Compound  Space group  Method  Result
K₃GeF₇  P4/mbm, #127  r²SCAN  mn* parallel to the (001) plane 0.67 m0; electron effective mass along c 0.66 m0
Rb2PdCl3F  Amm2  r2SCAN+rVV10  electron effective mass along [010] 0.72 m0; electron effective mass along c 1.1 m0; effective electron mass in the a direction 12 m0
BaYAuTe₃  Cmcm, #63  r2SCAN+rVV10  effective electron mass in the a direction 0.36 m0; electron effective mass along c 1.3 m0; electron effective mass along [010] 1.7 m0
Na₂S₅ (sodium pentasulfide)  Pba2, #32  r²SCAN  electron effective mass along [010] 0.45 m0; effective electron mass in the a direction 0.86 m0; electron effective mass along c 3.2 m0
Au3F8  P21/c  r2SCAN+rVV10  electron effective mass me* at 17° from c 4.3 m0; electron effective mass along [010] 5.9 m0; electron eff. mass (17° off the (100) normal) 25 m0
BaTi₅O₁₁ (barium pentatitanate)  P2₁/c, #14  r²SCAN  electron effective mass me* at 22° from c 2.2 m0; electron effective mass along [010] 3.2 m0; electron eff. mass (22° off the (100) normal) 6.2 m0
C10H18O4Pb  P-1  r2SCAN+rVV10  electron effective mass at 19° from the a axis 1.6 m0; electron effective mass at 19° from the normal to the ac plane 3.2 m0
ZnN2H4Te  P21  r2SCAN+rVV10  electron eff. mass (4° off the (100) normal) 0.29 m0; electron effective mass along [010] 0.42 m0; electron effective mass me* at 4° from c 2.1 m0
CdIBr₂  P1̄, #2  r2SCAN+rVV10  electron effective mass me* (6° off the b-axis) 0.33 m0; electron effective mass at 26° from [101̄] 4.8 m0; electron effective mass at 23° from [101] 5.4 m0
Ba₃Mg₂Cu₂P₄  P3̄m1, #164  r²SCAN  mn* parallel to the (001) plane 0.54 m0; electron effective mass along c 5.8 m0
Tl₃Cu₃V₂S₈  C2, #5  r²SCAN  electron effective mass along [010] 3.9 m0; me* at 12° from the ab-plane normal 6.6 m0; electron effective mass at 12° from the a axis 9.5 m0
Sr₁₁Ru₁₀O₃₃  P1̄, #2  r²SCAN  electron effective mass at 3° from [111] 1.4 m0; electron effective mass me* (15° off the b-axis) 14 m0; electron effective mass at 15° from [101̄] 41 m0
CsLiScBr₅  C2/c, #15  r2SCAN+rVV10  electron effective mass along c 1.1 m0; electron effective mass perpendicular to the bc plane 15 m0; electron effective mass along [010] 37 m0
C2H6SeSCl2  P21  r2SCAN+rVV10  [101̄]-direction electron mass 3.1 m0; electron effective mass along [010] 4.2 m0; electron effective mass at 13° from [101] 6.7 m0
K₂Cr₂HAsO₁₀  P3₂21, #154  r²SCAN  mn* parallel to the (001) plane 8.2 m0; electron effective mass along c 7.8 m0
KHg2FeCl8  P-1  r2SCAN+U+rVV10  electron effective mass perpendicular to the bc plane 34 m0; me* at 6° from the ab-plane normal 38 m0
CoInTiSe3  P21/m  r²SCAN  electron effective mass along [010] 1.1 m0; me* at 11° from the ab-plane normal 2.4 m0; electron effective mass at 11° from the a axis 5.1 m0
Mg₃MnTe₄  Pmn2₁, #31  r2SCAN+rVV10  electron effective mass along c 4.4 m0; electron effective mass along [010] 6.4 m0; effective electron mass in the a direction 10 m0
Gd₄Se₃S₄  C2/m, #12  r2SCAN+rVV10  [101]-direction electron mass 0.37 m0; electron effective mass along [010] 1.0 m0; [101̄]-direction electron mass 5.0 m0
AgCdRhF6  P42nm  r²SCAN  mn* parallel to the (001) plane 1.2 m0; electron effective mass along c 5.2 m0
K₃VO(CO₃)(O₂)₂  Cm, #8  r²SCAN  electron effective mass me* at 13° from c 11 m0; electron effective mass along [010] 16 m0; electron eff. mass (13° off the (100) normal) 27 m0
Cu2Se3O6  P-1  r2SCAN+rVV10  electron effective mass me* (4° off the b-axis) 1.6 m0; electron eff. mass (16° off the (100) normal) 14 m0; me* at 14° from the ab-plane normal 27 m0
Ba₄LuSbO₈  Cmmm, #65  r²SCAN  effective electron mass in the a direction 0.49 m0; electron effective mass along c 0.50 m0; electron effective mass along [010] 0.79 m0
C₁₁H₁₄N₂O₂  C2/c, #15  r2SCAN+rVV10  electron effective mass along [010] 6.1 m0; electron effective mass at 2° from the a axis 11 m0; me* at 2° from the ab-plane normal 47 m0